DFT results

1. Ag3Co (I4/mmm): r2SCAN meta-GGA (remark: not the ground state) magnetization M 0.50 μ_B/atom
2. Sr2MnO4 (I4/mmm): DFT-LDA (remark: not the ground state) magnetization M 0.43 μ_B/atom
3. FeN (I4/mmm): HSE06 hybrid DFT magnetization M 0.00 μ_B/atom
4. Fe2Pd3Cu (P4/mmm): r²SCAN+rVV10 magnetization M 1.20 μ_B/atom